{"compound": "Al₂Mg₂SrN₄", "space_group": "Cm, no. 8", "method": "v2-sregTM", "onset of strong absorption (10 per μm) [eV]": 3.551, "reflectance at 589 nm [%]": 17.11, "refractive index at 589 nm": 2.411, "extinction coefficient at 589 nm": 0.000, "refractive index at 193 nm": 2.205, "extinction coefficient at 193 nm": 1.243}
{"compound": "Ba3SiS2O3", "space_group": "R3m", "method": "HSE06", "onset of strong absorption (10 per μm) [eV]": 4.513, "reflectance at 589 nm [%]": 10.28, "refractive index at 589 nm": 1.944, "extinction coefficient at 589 nm": 0.000, "refractive index at 193 nm": 2.204, "extinction coefficient at 193 nm": 0.638}
{"compound": "ordered PbSe₀.₅Te₀.₅", "space_group": "I4₁/amd, no. 141", "method": "rSCAN", "onset of strong absorption (10 per μm) [eV]": 1.577, "reflectance at 589 nm [%]": 60.17, "refractive index at 589 nm": 6.698, "extinction coefficient at 589 nm": 2.829, "refractive index at 193 nm": 1.087, "extinction coefficient at 193 nm": 1.176}
{"compound": "zinc-blende ScN", "space_group": "F-43m", "method": "DD-RSH-CAM", "onset of strong absorption (10 per μm) [eV]": 4.225, "reflectance at 589 nm [%]": 17.04, "refractive index at 589 nm": 2.406, "extinction coefficient at 589 nm": 0.000, "refractive index at 193 nm": 3.248, "extinction coefficient at 193 nm": 1.119, "measured": "ScN (Fm-3m): refractive index = 2.46"}
{"compound": "Li4SrBi2", "space_group": "C2/m", "method": "PBEsol", "onset of strong absorption (10 per μm) [eV]": 1.685, "reflectance at 589 nm [%]": 49.06, "refractive index at 589 nm": 4.554, "extinction coefficient at 589 nm": 2.217, "refractive index at 193 nm": 0.713, "extinction coefficient at 193 nm": 1.746}
{"compound": "Ta₂LuYO₈", "space_group": "I-4, no. 82", "method": "HSE06", "onset of strong absorption (10 per μm) [eV]": 6.480, "reflectance at 589 nm [%]": 11.46, "refractive index at 589 nm": 2.024, "extinction coefficient at 589 nm": 0.000, "refractive index at 193 nm": 2.726, "extinction coefficient at 193 nm": 0.108}
{"compound": "CdGeAsP", "space_group": "I212121", "method": "TPSSh", "onset of strong absorption (10 per μm) [eV]": 2.062, "reflectance at 589 nm [%]": 41.07, "refractive index at 589 nm": 4.488, "extinction coefficient at 589 nm": 0.589, "refractive index at 193 nm": 1.597, "extinction coefficient at 193 nm": 2.523}
{"compound": "SrBaGeAs₂", "space_group": "P2₁, no. 4", "method": "HSEsol", "onset of strong absorption (10 per μm) [eV]": 1.572, "reflectance at 589 nm [%]": 34.85, "refractive index at 589 nm": 3.614, "extinction coefficient at 589 nm": 0.949, "refractive index at 193 nm": 1.534, "extinction coefficient at 193 nm": 1.993}